Crystal & Space group & Method & Result \\
\hline
rhombohedral Pt4CuZnAl2 intermetallic & R-3m, No. 166 & r2SCAN meta-GGA & aluminum 3p occupation number per atom 2.4; centre of gravity of the occupied Al 3p states with respect to the Fermi energy -4.90 eV \\
tetragonal Ca2MgAg2 intermetallic & P4/mbm, No. 127 & r2SCAN meta-GGA & silver 4d occupation number per atom 9.9; centre of gravity of the occupied Ag 4d states with respect to the Fermi energy -5.21 eV \\
rhombohedral scandium titanium phosphide ScTiP2 & R-3m, No. 166 & r2SCAN meta-GGA & scandium 3d occupation number per atom 1.9; titanium 3d occupation number per atom 2.9; centre of gravity of the occupied Ti 3d states with respect to the Fermi energy -2.94 eV; phosphorus 3p occupation number per atom 4.0; centre of gravity of the occupied P 3p states with respect to the Fermi energy -3.61 eV \\
triclinic Tl2Te3O7 & P-1, No. 2 & r2SCAN meta-GGA & thallium 6s occupation number per atom 1.8; thallium 6s band centre (filled states only, valence band top at zero) -2.88 eV; thallium 6p occupation number per atom 0.7; thallium 6p band centre (filled states only, valence band top at zero) -2.68 eV; tellurium 5s occupation number per atom 1.3; tellurium 5s band centre (filled states only, valence band top at zero) -8.42 eV \\
CdNiF4 & Cmmm & r2SCAN+U & cadmium 4d occupation number per atom 9.9; cadmium 4d band centre (filled states only, valence band top at zero) -5.62 eV; nickel 3d occupation number per atom 8.1; nickel 3d band centre (filled states only, valence band top at zero) -1.78 eV; fluorine 2p occupation number per atom 5.8; fluorine 2p band centre (filled states only, valence band top at zero) -2.96 eV \\
orthorhombic yttrium rhodium copper silicide Y2Rh2CuSi3 & Amm2, No. 38 & r2SCAN meta-GGA & yttrium 4d occupation number per atom 2.1; centre of gravity of the occupied Y 4d states with respect to the Fermi energy -2.61 eV; rhodium 4d occupation number per atom 8.4; centre of gravity of the occupied Rh 4d states with respect to the Fermi energy -3.40 eV; copper 3d occupation number per atom 9.7; centre of gravity of the occupied Cu 3d states with respect to the Fermi energy -3.71 eV \\
orthorhombic TiNbZnIn intermetallic & Pmmm, No. 47 & r2SCAN meta-GGA & indium 5s occupation number per atom 1.2; centre of gravity of the occupied In 5s states with respect to the Fermi energy -6.47 eV; indium 5p occupation number per atom 2.7; centre of gravity of the occupied In 5p states with respect to the Fermi energy -2.96 eV \\
orthorhombic rubidium calcium cadmium phosphide Rb2CaCdP2 & Ibam, No. 72 & r2SCAN+rVV10 & rubidium 4p occupation number per atom 6.0; rubidium 4p band centre (filled states only, valence band top at zero) -11.82 eV; cadmium 4d occupation number per atom 10; cadmium 4d band centre (filled states only, valence band top at zero) -8.05 eV; phosphorus 3p occupation number per atom 4.8; phosphorus 3p band centre (filled states only, valence band top at zero) -1.09 eV \\